We ran optB88-vdW on HfScTa$_{2}$Ga$_{2}$ (space group Imma, no. 74) (remark: doubtful: it includes the strain energy of another functional's geometry) and found that its mixing energy relative to ScTaGa and HfTaGa in the P4/nmm structure is 13.40 meV per atom.